Computed values

DFT-r2SCAN predicts that GdCuSb2 (P4/nmm) has a N(E<sub>F</sub>) of 0.30 per eV per atom.
DFT-r2SCAN gives monoclinic La<sub>6</sub>Pt<sub>3</sub>Te (lanthanum platinum telluride) (P2<sub>1</sub>/m) a n(Te 5s) per atom summed over filled states of 1.7, an occupied Te 5s band center relative to the Fermi level of -11.94 eV, a n(Te 5p) per atom summed over filled states of 4.5 and an occupied Te 5p band center relative to the Fermi level of -3.64 eV.